Computed values

formula & case & theory & remark & result \\
\hline
dissociation of adsorbed NHNH into adsorbed NHN and H on Ni(111) & - & rev-vdW-DF2 & not checked against measurements & reaction energy E$_{rxn}$, non-interacting separate adsorbates -0.13 eV \\
reaction Ta(N(CH3)2)N* → Ta(N(CH3)2)* + N* on N-terminated ε-TaN(10-11) & - & rev-vdW-DF2 & this method puts whole depositions too far uphill & reaction energy E$_{rxn}$, non-interacting separate adsorbates 1.07 eV \\
amorphous SiO2 with 4.1 OH per nm² & reaction O-H* + Hf(MeCp)2Me(OMe) → O-Hf(MeCp)2(OMe)* + CH4 (Hf(MeCp)2Me(OMe) = methoxo(methyl)bis(methylcyclopentadienyl)hafnium), 1.45 nm² cell & optB88-vdW//r2SCAN+rVV10 & not checked against measurements; one patch of a glass that a learned potential made; the gaseous product is hardly bound there; the reference surface relaxed to a lower form; the slab has a lower form & energy of the adsorbed products relative to the separated reactants -3.01 eV \\
CH$_{3}$* + O* → CH$_{2}$* + OH* step on the (211) surface of Rh & - & RPBE//rev-vdW-DF2 & not checked against measurements & reaction energy E$_{rxn}$, non-interacting separate adsorbates -0.17 eV \\
clean Ru(0001) surface & reaction AlH3(NMe3) → AlH2(NMe3)* + H* (AlH3(NMe3) = trihydrido(trimethylamine)aluminium), 1.01 nm² surface unit cell & r2SCAN+rVV10 & not checked against measurements & energy of the adsorbed products relative to the separated reactants -4.67 eV \\
amorphous SiBCN (hydrogen content 8 at.%, cell composition Si$_{28}$B$_{24}$N$_{54}$C$_{8}$H$_{10}$) & reaction Si-C + HBr → Si-Br + H-C of one molecule with one Si-C bond, scission of one 1.93 Å bond chosen for its low-lying transition state, with 3 N and 1 C around the attacked silicon and 2 B and 2 Si around the leaving carbon, whose other bonds lie 95°, 112° and 129° from it & r2SCAN on r2SCAN+rVV10 geometries & the same calculation in r2SCAN+rVV10 missed its lab check on reaction energies; the glass is a bond-switching model; this glass's gap and easiest reactions may be those of defects & E(product) − E(empty glass) − E(free molecule) -0.06 eV \\
O transfer from adsorbed HCHO to the Mo/Si-terminated tetragonal MoSi$_{2}$(110) surface to give CH$_{2}$* and O* & - & RPBE//rev-vdW-DF2 & not checked against measurements & reaction energy E$_{rxn}$, non-interacting separate adsorbates -0.84 eV \\
otherwise hydrogen-terminated Si(001) 2x1 surface & reaction Ge2H6(g) → GeH3* + GeH3* (dissociative adsorption; GeH3 goes to the Si atom and GeH3 to the Ge atom) at the two atoms of one dimer (bare Si and bare Ge), surface cell area 2.36 nm² & RPBE//r2SCAN+rVV10 & not checked against measurements; other bonds change too; the product isn't quite the equation's & product energy referenced to the separated reactants -0.28 eV \\
splitting of adsorbed C2 into 2 adsorbed carbon atoms on the (110) surface of molybdenum & - & RPBE//rev-vdW-DF2 & not checked against measurements & reaction energy E$_{rxn}$, non-interacting separate adsorbates 0.35 eV \\
SiHBr* → SiH* + Br* on the Si-terminated NbSi$_{2}$(10$\bar{1}$2) surface & - & r2SCAN+rVV10//rev-vdW-DF2 & not checked against measurements & reaction energy E$_{rxn}$, non-interacting separate adsorbates -0.71 eV \\
reaction Ti(C6H6)2* → Ti(cyclo[CCHCHCHCHCH])(C6H6)* + H* on Si-terminated C54-TiSi2(111) & - & rev-vdW-DF2 & this method puts whole depositions too far uphill & reaction energy E$_{rxn}$, non-interacting separate adsorbates -0.52 eV \\
the reaction chain-C6* → CCCCC* + C* on Al-terminated Al3Ti(110) & chain-C6: a chain of bare carbon atoms & optB88-vdW//rev-vdW-DF2 & not checked against measurements & reaction energy E$_{rxn}$, non-interacting separate adsorbates 0.26 eV \\